Simulation summary

an O vacancy with added 2 F near the interface of amorphous SiO2 on amorphous InGaZnO4, 5.6 Å into the amorphous SiO2 from interface 1 by HSE (remark: one site in one model; not checked against measurements) → ΔE of the passivation reaction with F2 molecules as reference, EF = midgap of a-InGaZnO4 (ΔE < 0 exothermic) -4.14 eV, passivation reaction energy (negative if exothermic) from 2 HF, releasing H2, Fermi level at mid-gap of amorphous InGaZnO4 1.67 eV
substitutional C on an O site with added F near the amorphous Al2O3/amorphous InGaZnO4 interface, within non-crystalline InGaZnO4, 2.8 Å from interface no. 1 by HSE (remark: one site in one model; includes a wider rearrangement of the stack; an unsure charge correction; not checked against measurements) → ΔE of the passivation reaction with F2 molecules as reference, EF = midgap of a-InGaZnO4 (ΔE < 0 exothermic) -2.97 eV, reaction energy for passivating the defect with HF and liberating 1/2 H2, Fermi level at the middle of the amorphous InGaZnO4 band gap (exothermic negative) -0.06 eV